Simulation summary

At the r2SCAN level, S diffusion along the coincidence interface of Cu(001) with TiN(001) (matched at 13:9 surface cells, rotated by 33.7°, TiN strained by 1.5% and 1.5%) (remark: this method missed its lab check; an idealized interface) shows a diffusion barrier of the S_CuV_Cu pair along [110] of 0.91 eV, a diffusion barrier of the S_CuV_Cu pair along [-110] of 0.91 eV, an E<sub>m</sub>(S_i) along [110], interstitial or interstitialcy of 1.37 eV and an E<sub>m</sub>(S_i) along [-110], interstitial or interstitialcy of 1.37 eV.
At the RPBE+D4 level, migration of S atoms through the bulk copper lattice (remark: the same calculation in r2SCAN missed its lab check) shows a diffusion barrier of the S_CuV_Cu pair of 0.75 eV.